Computed values

monoclinic Y2HfAu6 [No. 12] by r2SCAN → product of resistivity and electron mean free path along the least favourable axis 32.1 ×10⁻¹⁶ Ω m²